{"formula": "BiSb3S2Te4", "sg": "Pm", "case": "sheet, 1 layer", "xc": "HSEsol", "calculated minimum direct band gap [eV]": 1.441}
{"formula": "Ti2AlC MAX phase", "sg": "P63/mmc, hexagonal", "case": "carbon-site sulfur, site fraction 1/8", "xc": "DFT (PBEsol)", "DOS near E_F (about ±0.4 eV) [states/eV per atom]": 0.433}
{"formula": "(10-10) PdNiCu2 surface", "sg": "R-3m, rhombohedral", "case": "film thickness 4.5 Å", "xc": "DFT (PBEsol)", "DOS near E_F (about ±0.2 eV) [states/eV per atom]": 1.020, "spin polarisation in the vicinity of the Fermi level [%]": -47.44, "largest atomic spin magnetic moment [μB]": 0.635}
{"formula": "RbKMgH4", "sg": "I4mm", "case": "(100) surface, 4.1 Å film", "xc": "r2SCAN meta-GGA", "E_surf [J/m²]": 0.3}